| compound | symmetry | case | functional | remark | result |
|---|---|---|---|---|---|
| LiCu₃ | No. 221 | applied [110]–[001] shear of +1.2% | DFT (PBEsol) | - | minimum optical phonon frequency ω_min at the Γ point (imaginary modes negative) 173.0 cm⁻¹ |
| CGeSi₄ | No. 156 | - | GFN1-xTB (tight binding) | - | minimum optical phonon frequency ω_min at the Γ point (imaginary modes negative) 48.80 cm⁻¹ |
| Ba₂SeH₂ | No. 139 | (100)-plane biaxial strain: +0.5% | DFT (r2SCAN) | - | minimum optical phonon frequency ω_min at the Γ point (imaginary modes negative) 71.05 cm⁻¹ |
| PbSe₂ | No. 140 | (001)-plane biaxial strain: -0.75% | DFT (LDA) | - | minimum optical phonon frequency ω_min at the Γ point (imaginary modes negative) -50.94 cm⁻¹ |
| ordered Rb₀.₅Cs₀.₂₅K₀.₂₅AgS | No. 12 | - | hybrid DFT (HSE06) | - | minimum optical phonon frequency ω_min at the Γ point (imaginary modes negative) 43.85 cm⁻¹ |
| Fe₂Ga₂S₅ | No. 164 | - | r2SCAN+rVV10 | not the ground state; doubtful: the cell may not be fully relaxed | minimum optical phonon frequency ω_min at the Γ point (imaginary modes negative) -380.9 cm⁻¹ |
| CaOsO₄ | No. 88 | - | SevenNet-0 (machine-learned potential) | - | minimum optical phonon frequency ω_min at the Γ point (imaginary modes negative) 89.90 cm⁻¹ |
| VIr₂Rh | No. 123 | (110)-plane biaxial strain: +1% | DFT (PBEsol) | - | minimum optical phonon frequency ω_min at the Γ point (imaginary modes negative) 106.5 cm⁻¹ |
| Mo2AlC | P63/mmc | on the lattice of Ta2AlC | DFT (r2SCAN) | - | minimum optical phonon frequency ω_min at the Γ point (imaginary modes negative) 65.09 cm⁻¹ |
| Mn₂Fe₃ | No. 69 | under 6 GPa | DFT (PBEsol) | - | minimum optical phonon frequency ω_min at the Γ point (imaginary modes negative) -127.1 cm⁻¹ |
| CsSrBr₃ | No. 62 | - | hybrid DFT (HSE06) | - | minimum optical phonon frequency ω_min at the Γ point (imaginary modes negative) 16.26 cm⁻¹ |
| SrW₂O₆ | No. 12 | (001)-plane biaxial strain: -0.5% | HISS+SOC | - | minimum optical phonon frequency ω_min at the Γ point (imaginary modes negative) 115.2 cm⁻¹ |
| Ta₂Ga | No. 194 | - | DFT (PBEsol) | - | minimum optical phonon frequency ω_min at the Γ point (imaginary modes negative) -35.82 cm⁻¹ |
| SrMg₂InZn | No. 107 | - | PET-OMAD-S (machine-learned potential) | - | minimum optical phonon frequency ω_min at the Γ point (imaginary modes negative) 85.14 cm⁻¹ |
| ordered Cd₀.₂₅Hg₀.₅Mg₀.₂₅Te | No. 82 | - | DFT (r2SCAN) | - | minimum optical phonon frequency ω_min at the Γ point (imaginary modes negative) 23.48 cm⁻¹ |
| Pb₂CdS₂Se | No. 164 | - | PET-OMat-S (machine-learned potential) | - | minimum optical phonon frequency ω_min at the Γ point (imaginary modes negative) 40.10 cm⁻¹ |
| CaSn₂Sb | No. 123 | - | PET-OMat-S (machine-learned potential) | - | minimum optical phonon frequency ω_min at the Γ point (imaginary modes negative) 40.44 cm⁻¹ |
| chalcopyrite MgSiAs₂ | No. 122 | (100)-plane biaxial strain: +0.8% | DFT (PBEsol) | - | minimum optical phonon frequency ω_min at the Γ point (imaginary modes negative) 71.29 cm⁻¹; κ_l,avg (300 K) 12.30 W m⁻¹ K⁻¹; phonon thermal conductivity κ_ph in the plane normal to c at 300 K 12.40 W m⁻¹ K⁻¹; c-axis κ_lat at 300 K 12.11 W m⁻¹ K⁻¹; orientation-averaged phonon thermal conductivity at 300 K for isotopically pure material 12.43 W m⁻¹ K⁻¹ |
| Al6PSb5 | Pmm2 | - | DFT (PBEsol) | - | minimum optical phonon frequency ω_min at the Γ point (imaginary modes negative) 48.34 cm⁻¹ |
| Cu₂Co₂PtNi | No. 123 | - | PET-OMat-S (machine-learned potential) | - | minimum optical phonon frequency ω_min at the Γ point (imaginary modes negative) 84.11 cm⁻¹ |
| pyrite-type MgO₂ | - | (001)-plane biaxial strain: -3% | DFT (r2SCAN) | - | minimum optical phonon frequency ω_min at the Γ point (imaginary modes negative) 217.0 cm⁻¹; κ_l,avg (300 K) 40.48 W m⁻¹ K⁻¹; orientation-averaged phonon thermal conductivity at 300 K for isotopically pure material 42.71 W m⁻¹ K⁻¹ |
| Sn2GeSi2 | R-3m | -1.6% biaxial strain in the (0001) plane | DFT (PBEsol) | - | minimum optical phonon frequency ω_min at the Γ point (imaginary modes negative) 28.37 cm⁻¹ |
| SrPbHf₂O₆ | No. 44 | uniaxial strain ∥ [001]: +2% | DFT (PBEsol) | - | minimum optical phonon frequency ω_min at the Γ point (imaginary modes negative) 43.00 cm⁻¹; average high-frequency dielectric constant 5.414; n_∞ (orientational average) 2.327 |
| LiInGeF6 | P312 | - | DFT (PBEsol) | - | minimum optical phonon frequency ω_min at the Γ point (imaginary modes negative) 54.59 cm⁻¹; average high-frequency dielectric constant 2.550; n_∞ (orientational average) 1.597; n_e − n_o 0.043 |